First-principles data

Q: What does r2SCAN, on the structure from r2SCAN+rVV10 give for CuB9N9I (P-6, No. 174)?
A: The high-frequency dielectric constant calculated with r2SCAN is 4.16.

Task: estimate the r2SCAN, on the structure from r2SCAN+rVV10 result for Ba2Cu4Zr3S10 (C2/m).
Answer: high-frequency dielectric constant calculated with r2SCAN 7.76

Task: estimate the r2SCAN, on the structure from HSE06 result for LiCuO (I4/mmm, No. 139).
Answer: high-frequency dielectric constant calculated with r2SCAN 5.36

Task: estimate the r2SCAN, on the structure from HSE06 result for Li2BeP4O12 (P-421c, No. 114).
Answer: high-frequency dielectric constant calculated with r2SCAN 2.38

Q: What does r2SCAN, on the structure from r2SCAN give for Ca2BN2(N3) (R-3m)?
A: The high-frequency dielectric constant calculated with r2SCAN is 3.23.